{"formula": "Rb3LiMn2Br8", "sg": "P-3m1", "xc": "r2SCAN+U+rVV10 shifted to the HSE06 gap", "refractive index in the long-wavelength limit": 1.72, "electronic part of the relative permittivity (ε_el)": 2.96, "refractive index at a wavelength of 589 nm": 1.75, "long-wavelength birefringence": 0.029, "Δn(589 nm)": 0.031, "Abbe number (ν_d)": 32}
{"formula": "barium manganese silicide BaMnSi", "sg": "P4/nmm", "xc": "r2SCAN+rVV10", "average Bader charge of Ba [e]": 1.10, "average Bader charge of Mn [e]": 0.47, "average Bader charge of Si [e]": -1.56}
{"formula": "silver(I,III) oxide", "sg": "P21/c", "xc": "r2SCAN + SOC", "energy separation of the spin-split valence bands [meV]": 0.00, "spin-splitting parameter α of the valence band [eV Å]": 0.00, "SOC-induced conduction-band spin splitting [meV]": 0.00, "CB spin-splitting coefficient α [eV Å]": 0.00}
{"formula": "AgIn2Te3At", "sg": "Cm", "xc": "r2SCAN+rVV10", "atomic volume [Å^3/atom]": 36.5}
{"formula": "lanthanum rhodium arsenide La2Rh5As2", "sg": "P4/mmm", "xc": "DFT (r2SCAN)", "imaginary part of the interband dielectric function at 3 eV": 11, "imaginary part of the interband dielectric function at 5 eV": 7.3}
{"formula": "cesium scandium telluride CsScTe2", "sg": "R-3m", "xc": "r2SCAN shifted to the HSE06 gap + SOC", "refractive index in the long-wavelength limit": 2.65, "electronic part of the relative permittivity (ε_el)": 7.01, "refractive index at a wavelength of 589 nm": 3.28, "long-wavelength birefringence": 0.197, "Δn(589 nm)": 0.548, "direct-transition absorption onset at α = 1 × 10⁴ cm⁻¹ [eV]": 1.86}
{"formula": "thallium iron selenide TlFeSe2", "sg": "C2/m", "xc": "r2SCAN+rVV10", "bulk-to-shear modulus ratio": 3.08, "longitudinal wave speed c_L [km/s]": 2.33, "transverse acoustic velocity [km/s]": 1.11, "v_m [km/s]": 1.25, "θ_Debye [K]": 126, "theoretical minimum κ_L [W m⁻¹ K⁻¹]": 0.29}
{"formula": "sodium lithium palladium fluoride Na2LiPdF6", "sg": "P21/c", "xc": "DFT (r2SCAN)", "fully spin-polarised energy range at the top of the valence band [eV]": 1.10, "energy separation between the spin-up and spin-down conduction band minima [eV]": 0.47}
{"formula": "MgCu7 intermetallic", "sg": "Fm-3m", "xc": "DFT (r2SCAN)", "Cu–Cu nearest-neighbor distance [Å]": 2.58, "shortest Mg–Cu distance [Å]": 2.58}
{"formula": "CaAg7Ga5 intermetallic", "sg": "Imm2", "xc": "DFT (r2SCAN)", "average Bader charge of Ca [e]": 1.42, "average Bader charge of Ag [e]": -0.24, "average Bader charge of Ga [e]": 0.05}
{"formula": "hafnium zirconium indium carbide HfZr2InC", "sg": "P4/mmm", "xc": "DFT (r2SCAN)", "average Bader volume per Hf atom [Å³]": 16.8, "average Bader volume per Zr atom [Å³]": 16.0, "average Bader volume per In atom [Å³]": 30.3, "average Bader volume per C atom [Å³]": 14.8}
{"formula": "Ti2NbCu2Zn2 intermetallic", "sg": "C2/m", "xc": "DFT (r2SCAN)", "Ti 3d partial density of states at the Fermi level per eV per Ti atom": 0.93, "Nb 4d partial density of states at the Fermi level per eV per Nb atom": 0.92, "Cu 3d partial density of states at the Fermi level per eV per Cu atom": 0.12, "Zn 3d partial density of states at the Fermi level per eV per Zn atom": 0.016}